DFT results

Within DFT-r2SCAN, PbHf<sub>6</sub>Ta<sub>2</sub>Sb<sub>4</sub>S<sub>24</sub> (space group P-31m) is found to have a Wulff area fraction of the main facet family of 69 %, a flatness of the equilibrium crystal shape of 6.14, an elongation of the Wulff polyhedron of 1 and a ΔE<sub>f</sub> (5 nm particle) of -1.116 eV/atom.